MnFe2CoNi2 (110) [P4/mmm] (3.4 Å thick film) was studied in r2SCAN, where its work function φ equals 4.66 eV.
La3ZnIn2 (110) [P4/mmm] (5.3 Å thick film) was studied in BLYP, where its work function φ equals 1.84 eV.
Within HSE06, a (100)-oriented film of BaMgGa3 (thickness of about 14 Å, with substitution of the outermost Ga by In) is found to have a work function φ of 3.69 eV.
Within r2SCAN+SOC, BaSc2S3 (11-20) [P-3m1] (9.5 Å thick film) is found to have a work function φ of 2.07 eV.
MoCr4 (100) [I4/m] (9.7 Å thick film) was studied in PBEsol, where its work function φ equals 4.44 eV.
Within PBEsol, the (110) surface of Fe5PtPd3Ni [P4mm] (3.7 Å film) is found to have a work function φ of 4.83 eV.
Within HSE06, SrLa4Ag5 (110) [P4/mmm] (10.7 Å thick film) (remark: doubtful: the cells may differ in a second way, such as a distortion that only some of them made, so their differences needn't come from the stated change) is found to have a work function φ of 2.81 eV.
Within MS0, the (110) surface of Nb2Ru3Al [P4/mmm] (8.8 Å film) is found to have a work function φ of 4.46 eV.
The (110) surface of YMn4Si2 [Cmmm] (14.7 Å film) was studied in HSE06, where its work function φ equals 4.97 eV.
Within r2SCAN+SOC, Y2Pt2In (100) [P4/mbm] (7.7 Å thick film) is found to have a work function φ of 3.27 eV.
The (110) surface of Sc5S2 [C2/c] (11.0 Å film) was studied in PBEsol, where its work function φ equals 3.20 eV.
The Y_{Zr} defect in a sheet of ZrSnSe4 (site fraction 1/4) was studied in PBEsol, where its work function φ equals 6.09 eV.